Simulation summary

When a H interstitial (H_i) in Ca2BiI in C2/c, No. 15 is calculated with r2SCAN+rVV10, against HSE06's band edges, the defect's deepest level, from the nearer band edge is 0.58 eV, the defect's donor level, below the conduction-band bottom is 0.98 eV and the defect's acceptor level, above the valence-band top is 0.58 eV.
When PbMgGe2Cl14 in P-31c, No. 163 is calculated with vdW-DF-cx, the volume is 31 Å³ per atom.
When the (100) surface of Th2Ni2B3C2 in Cmcm, No. 63 is calculated with RPBE, the adsorption energy of C by RPBE is 1.94 eV, the adsorption energy of O by RPBE is -1.08 eV and the adsorption energy of C less that of O by RPBE is 3.02 eV.
When Li4SnS4 (orthorhombic, Pnma) is measured, the band gap is 3.54 eV. When lithium orthothiostannate in I222, No. 23 is calculated with HSE, the computed least direct gap is 2.69 eV.
We ran RPBE on the (010) surface of YPdAl2 in Cmcm, No. 63 (remark: on (010), with the saddle 0.48 eV below the gas) and found that its barrier to splitting gaseous N2 in RPBE is 0.00 eV.
When PaON in Pnma, No. 62 is calculated with r²SCAN, the bulk modulus is 188 GPa.
We ran r²SCAN on the (110) surface of Ba3Rh7B6 in F222, No. 22 and found that its work function is 2.4 eV.
When ScGeSbO6 in P321 is calculated with NEVPT2, the energy of Cr³⁺'s ⁴T2 band is 1.68 eV and the energy of Cr³⁺'s ⁴T1(F) band is 2.62 eV.
When HfO2: monoclinic HfO2 with 2 C and 1 N added, and 1 O removed, in charge state +1, structure 098eb8 is calculated with PBEsol, the energy from the start is -2.50 eV.
We ran r²SCAN on wurtzite-derived magnesium germanium nitride and found that its formation energy is -0.7 eV per atom.
We ran r²SCAN on P-doped Ge(001) with +3% applied strain in Te ambient (Δμ_Te = −0.15 eV) and found that its surface energy is 0.297 J/m², its clearing potential is -0.926 eV, its mean surface stress is -0.0603 N/m, its distance to a phase boundary is 0.78 eV and its segregation energy is -0.000296 eV.
We ran r2SCAN+rVV10 on inverse perovskite Ba3PbN and found that its volume is 34 Å³ per atom.
When ordered Mg0.5Zn0.5O in P3121, No. 152 is calculated with r2SCAN+rVV10, the volume is 9 Å³ per atom.
When silver tetrathiotungstate in I-42m, No. 121 is calculated with r2SCAN+rVV10, the volume is 24 Å³ per atom.
When LiTlO2 in R-3m, No. 166 is calculated with r2SCAN+rVV10, the volume is 15 Å³ per atom.
When structure no. 879892 of silicon after addition of 1 arsenic and 2 gallium and removal of 1 silicon atom(s) is calculated with PBEsol, the energy from the start is -0.44 eV.